Q: What does r²SCAN+rVV10 give for GdRh3B2 in No. 191?
A: The modulus of elasticity in shear is 77 GPa and the tensile modulus is 206 GPa.

Task: estimate the r2SCAN meta-GGA result for Fe4Ga13 in No. 12.
Answer: modulus of elasticity in shear 50 GPa and tensile modulus 125 GPa

Task: estimate the r²SCAN+rVV10 result for Ti5Pd in No. 123.
Answer: modulus of elasticity in shear 32 GPa and tensile modulus 88 GPa

Q: What does r2SCAN meta-GGA give for Sc3SbTe2 in No. 166?
A: The modulus of elasticity in shear is 40 GPa and the tensile modulus is 100 GPa.

Task: estimate the r2SCAN meta-GGA result for FeCoGa in No. 164.
Answer: modulus of elasticity in shear 48 GPa and tensile modulus 131 GPa

Q: What does r²SCAN+rVV10 give for Y4TlS2 in No. 63?
A: The modulus of elasticity in shear is 41 GPa and the tensile modulus is 104 GPa.

Task: estimate the r2SCAN meta-GGA result for CaRh2Si in No. 62.
Answer: modulus of elasticity in shear 45 GPa and tensile modulus 120 GPa

Task: estimate the r²SCAN+rVV10 result for Zn2Sn2Sb3N in C2.
Answer: modulus of elasticity in shear 29 GPa and tensile modulus 75 GPa

Q: What does r2SCAN meta-GGA give for ZnGaAsS in No. 160?
A: The modulus of elasticity in shear is 42 GPa and the tensile modulus is 106 GPa.

Q: What does r2SCAN meta-GGA give for La12Ni6O25 in No. 21?
A: The modulus of elasticity in shear is 67 GPa and the tensile modulus is 174 GPa.

Task: estimate the r2SCAN meta-GGA result for Ti2AlC MAX phase in No. 194.
Answer: modulus of elasticity in shear 123 GPa and tensile modulus 289 GPa
In the lab, it shows a shear modulus of 116 GPa (ceramic) and a Young's modulus of 277 GPa (MAX phase).

Task: estimate the r2SCAN meta-GGA result for LaPd2Cu in No. 62.
Answer: modulus of elasticity in shear 31 GPa and tensile modulus 85 GPa

Task: estimate the r2SCAN meta-GGA result for MgZr3Zn4 in No. 229.
Answer: modulus of elasticity in shear 31 GPa and tensile modulus 84 GPa

Q: What does r2SCAN meta-GGA give for BiCdO3 in R3?
A: The modulus of elasticity in shear is 38 GPa and the tensile modulus is 104 GPa.

Q: What does r2SCAN meta-GGA give for Ag2HgSiS4 in No. 121?
A: The modulus of elasticity in shear is 17 GPa and the tensile modulus is 46 GPa.

Q: What does r2SCAN meta-GGA give for CaY15Pt16P16 in No. 42?
A: The modulus of elasticity in shear is 53 GPa and the tensile modulus is 140 GPa.

Q: What does r2SCAN meta-GGA give for Co3Al3Si4 in Im-3m?
A: The modulus of elasticity in shear is 61 GPa and the tensile modulus is 162 GPa.

Q: What does r2SCAN meta-GGA give for Ga14AlTiO24 in No. 1?
A: The modulus of elasticity in shear is 80 GPa and the tensile modulus is 209 GPa.

Task: estimate the r2SCAN meta-GGA result for Ti7NbC8 in No. 225.
Answer: modulus of elasticity in shear 202 GPa and tensile modulus 486 GPa

Q: What does r²SCAN+rVV10 give for K2PbTe2 in No. 15?
A: The modulus of elasticity in shear is 3 GPa and the tensile modulus is 9 GPa.

Q: What does r²SCAN+U+rVV10 give for TlFeMo2O8 in No. 147?
A: The modulus of elasticity in shear is 21 GPa and the tensile modulus is 47 GPa.

Task: estimate the r²SCAN+rVV10 result for B20 CoSi.
Answer: modulus of elasticity in shear 135 GPa and tensile modulus 344 GPa

Task: estimate the r2SCAN meta-GGA result for Sc4SeS2 in Cmcm.
Answer: modulus of elasticity in shear 38 GPa and tensile modulus 100 GPa

Q: What does r2SCAN meta-GGA give for Ga15Sn8TaO32 in No. 1?
A: The modulus of elasticity in shear is 27 GPa and the tensile modulus is 69 GPa.

Task: estimate the r²SCAN+rVV10 result for La2SnO2S3 in Pnma.
Answer: modulus of elasticity in shear 40 GPa and tensile modulus 101 GPa

Task: estimate the r²SCAN+rVV10 result for TlSmTe2 in No. 166.
Answer: modulus of elasticity in shear 21 GPa and tensile modulus 53 GPa

Task: estimate the r2SCAN meta-GGA result for GdGa3 in No. 194.
Answer: modulus of elasticity in shear 50 GPa and tensile modulus 124 GPa

Q: What does r²SCAN+rVV10 give for Zn4B6O12Se in I-43m?
A: The modulus of elasticity in shear is 88 GPa and the tensile modulus is 230 GPa.

Task: estimate the r2SCAN meta-GGA result for Cu4SiP8 in No. 88.
Answer: modulus of elasticity in shear 61 GPa and tensile modulus 150 GPa

Task: estimate the r2SCAN meta-GGA result for PrNiSn2 in No. 63.
Answer: modulus of elasticity in shear 36 GPa and tensile modulus 96 GPa

Q: What does r2SCAN meta-GGA give for Gd3Ga2 in No. 127?
A: The modulus of elasticity in shear is 35 GPa and the tensile modulus is 87 GPa.

Q: What does r²SCAN+rVV10 give for Ca2CdAs2 in No. 36?
A: The modulus of elasticity in shear is 30 GPa and the tensile modulus is 75 GPa.